Simulation summary

r2SCAN+rVV10 predicts that the FeS2(100)/Si(100) interface has a work of separation of 1.57 J/m², a shortest distance across of 2.35 Å and an interface dipole of -0.0333 eV.
r2SCAN+rVV10 predicts that the PrB6(111)/InBi(001) interface has a work of separation of 0.543 J/m², a shortest distance across of 2.69 Å and a contact potential of -0.356 eV.
r2SCAN+rVV10 predicts that Pnma PtSi(100) on C2/m Ni3Sn4(20-1) has a work of separation of 2.64 J/m², a shortest distance across of 2.16 Å and a contact potential of 0.630 eV.
r2SCAN meta-GGA gives GaNi16La2 [R3m] a density of 8.73 g/cm³, an energy above competing phases of 36 meV/atom, a cohesive energy of 4.65 eV/atom and a states at Fermi level of 1.03 per eV per atom.